Within ωB97M-V/SMD//B3LYP-D4 with no outer waters, the uncharged aqueous species [Co(C<sub>7</sub>H<sub>4</sub>O<sub>3</sub>)(H<sub>2</sub>O)<sub>4</sub>] (octahedral, quartet, ligand bound by 1 carboxyl O and 1 phenolic O; ligand, in any protonation state: salicylate) is found to have a Wiberg bond order from cobalt to the ligand's phenolic O of 0.27, a Co–O(carboxyl) Wiberg bond index of 0.20, a Co–O<sub>w</sub> Wiberg bond index (min) of 0.13 and a largest Co–O(water) Wiberg bond index of 0.14.